Calculated properties

ordered GaSb0.25P0.75 (No. 215) by PET-MAD-S 1.6 (machine-learned potential) -> mixing energy relative to GaP and GaSb in the F-43m structure 66.12 meV per atom
ordered GaSb0.5P0.5 (No. 115) by PBEsol+D3 -> mixing energy relative to GaP and GaSb in the F-43m structure 61.19 meV per atom